Calculated properties

Q: What does DFT (PBEsol) give for ScGe [I4_1/amd]?
A: The formation energy from the elements is -0.89 eV per atom.

Task: estimate the r2SCAN meta-GGA result for Sc6ON4 [C2/m].
Answer: formation energy from the elements -2.23 eV per atom

Q: What does r²SCAN+D3(BJ) give for Ti3RuPd4 [P4/mmm]?
A: The formation energy from the elements is -0.69 eV per atom.

Task: estimate the r²SCAN+D3(BJ) result for In5GaP6 [C2].
Answer: formation energy from the elements -0.38 eV per atom

Task: estimate the DFT (PBEsol) result for SrCaSi2N2 [P2_1/m].
Answer: formation energy from the elements -0.84 eV per atom

Q: What does r²SCAN+D3(BJ) give for BaSeS [Cmcm]?
A: The formation energy from the elements is -1.67 eV per atom.

Task: estimate the PET-OMat-S (machine-learned potential) result for Co2AlSi [P4/mmm].
Answer: formation energy from the elements -0.57 eV per atom

Task: estimate the BEEF-vdW result for Hf4TiZn5 [P4/mmm] (remark: doubtful: it includes the strain energy of another functional's geometry).
Answer: formation energy from the elements -0.17 eV per atom

Task: estimate the r²SCAN+rVV10 result for Al5P3Sb2 [Imm2] (remark: doubtful: it includes the strain energy of another functional's geometry).
Answer: formation energy from the elements -0.47 eV per atom

Q: What does SG4 give for Ta2W3Mo4 [P-3m1] (remark: doubtful: it includes the strain energy of another functional's geometry)?
A: The formation energy from the elements is -0.12 eV per atom.

Q: What does MACE-MPA-0 (machine-learned potential) give for Rb2RuCl4Br2 [I4/mmm]?
A: The formation energy from the elements is -1.29 eV per atom.

Task: estimate the DFT (PBEsol) result for Ru2ZnO6 [P4_2/mnm].
Answer: formation energy from the elements -1.10 eV per atom